DFT results

Crystal & Space group & System & Method & Remark & Result \\
\hline
VW$_2$CN$_2$ & P3m1 & neutral C-site vacancy (v$_\text{C}$), 24-atom cell & DFT-PBEsol & - & near-Fermi-level density of states (DOS, window half-width ≈ 0.4 eV) 0.401 states/eV per atom \\
La$_5$Cu$_4$Zn(101) surface & P4/mmm & 10.6 Å film & vdW-DF & - & work function φ 2.4 eV \\
CoNi(11$\bar{2}$0) surface & P$\bar{6}$m2 & 4.9 Å film & DFT-PBEsol & - & work function φ 4.6 eV \\
Rh$_2$NiGa$_3$ & P4/mmm & - & HSEsol & - & near-Fermi-level density of states (DOS, window half-width ≈ 0.4 eV) 0.306 states/eV per atom \\
Fe6CoPtNi4 & Cm & neutral Fe vacancy (site 6 of 6), 36-atom cell & r2SCAN+rVV10 & - & near-Fermi-level density of states (DOS, window half-width ≈ 0.4 eV) 0.710 states/eV per atom; spin polarization near the Fermi level -61.66 %; net spin magnetization integrated over the cell 64.23 μ_B; largest local magnetic moment (spin contribution) 3.137 μ_B \\
Ti$_6$AlAs$_2$ & P$\bar{6}$2m & Cd substituting for Al (CdAl), 16.7% Cd & DFT-r2SCAN & - & near-Fermi-level density of states (DOS, window half-width ≈ 0.4 eV) 0.591 states/eV per atom \\
ScPdGa(11$\bar{2}$0) surface & P$\bar{6}$m2 & 6.5 Å film & HSEsol & - & work function φ 4.4 eV \\
In$_5$GaP$_4$Sb$_2$ & Cm & neutral Sb antisite on the In site (SbIn) (site 3 of 5), 36-atom cell, from the pure elements & DFT-HSE06 & doubtful: it includes the strain energy of another functional's geometry & formation enthalpy 2.1 eV \\
ordered Sn$_{0.5}$Si$_{3.5}$Ge$_3$C & Imm2 & - & GFN1-xTB (tight binding) & - & near-Fermi-level density of states (DOS, window half-width ≈ 0.4 eV) 0.254 states/eV per atom \\
hcp Ru & - & Zr substitutional (ZrRu), 1 in 36 & DFT-PBEsol & - & substitution energy -0.1 eV \\
La$_3$FeAu & C2/m & - & MACE-MPA-0 (machine-learned potential) & - & formation enthalpy -0.3 eV per atom \\
Ta2Mo3 & P4/mmm & (110) surface, 6.7 Å film & DFT-r2SCAN & - & near-Fermi-level density of states (DOS, window half-width ≈ 0.2 eV) 0.972 states/eV per atom \\
Hf4CuZn & P4/mmm & Fe substituting for Cu, 1 in 4 & DFT-r2SCAN & - & near-Fermi-level density of states (DOS, window half-width ≈ 0.4 eV) 0.604 states/eV per atom; spin polarization near the Fermi level -3.78 %; net spin magnetization integrated over the cell 0.659 μ_B; largest local magnetic moment (spin contribution) 1.652 μ_B \\
CaNi$_4$Al$_8$ & C2/m & neutral Al-site vacancy (VAl) (14-fold site), 26-atom cell, from the pure elements & r2SCAN-L & doubtful: it includes the strain energy of another functional's geometry & formation enthalpy 1.8 eV \\
ordered Zr$_{0.4}$Ti$_{0.6}$C & R$\bar{3}$m & neutral Ti-site vacancy (VTi) (site 2 of 2), 40-atom cell & HISS & - & near-Fermi-level density of states (DOS, window half-width ≈ 0.4 eV) 0.179 states/eV per atom \\
Ti$_2$MoMn$_3$ & - & (110) film, about 8 Å thick, with Co for the outermost Mn & HISS & - & work function φ 4.5 eV \\
Cd2ZnSeTe2 & Cmc21 & - & sX-LDA & - & calculated VBM–CBM gap 1.4 eV \\
Ca$_2$PdNi$_3$As$_4$ & P$\bar{4}$m2 & neutral Ni-site vacancy (VNi) (4-fold site), 30-atom cell, from the pure elements & BEEF-vdW & doubtful: it includes the strain energy of another functional's geometry & formation enthalpy 0.6 eV \\
Sc5Sb4S & I4/mmm & - & DFT (LDA) & doubtful: it includes the strain energy of another functional's geometry & formation enthalpy -1.2 eV per atom \\
K$_2$CuO$_2$ & - & (110) film, about 11 Å thick (on the ordered crystal's own axes) & DFT-r2SCAN & - & net spin moment 0.2 μB/atom \\
Sn$_7$Ge$_3$Si$_4$ & Cm & - & MS2 & - & near-Fermi-level density of states (DOS, window half-width ≈ 0.4 eV) 0.146 states/eV per atom \\
Hf$_2$Zr$_3$N$_4$ & P$\bar{3}$m1 & - & SevenNet-l3i5 (machine-learned potential) & doubtful: the cell is unstable against strain in DFT & bulk elastic modulus 218 GPa \\
Hf$_2$CoAu & P2$_1$/m & - & DFT-r2SCAN & - & volume 18 A^3/atom \\
V$_{15}$Rh & Pm$\bar{3}$m & neutral vanadium-site vacancy (v$_\text{V}$) (site 3 of 4), 32-atom cell & DFT-PBEsol & - & near-Fermi-level density of states (DOS, window half-width ≈ 0.4 eV) 1.327 states/eV per atom \\